Simulation summary

formula & case & theory & mean Bader net atomic charge on lead [e] & mean Bader net atomic charge on zirconium [e] & mean Bader net atomic charge on oxygen [e] \\
\hline
Pca2₁ ZrO2 with 9.38% Pb on cation sites, compensated by vacancies on 4.69% of O sites & unstressed, disorder represented by a single Zr29Pb3O61 quasirandom cell & r2SCAN+rVV10 & 1.36 & 2.68 & -1.34 \\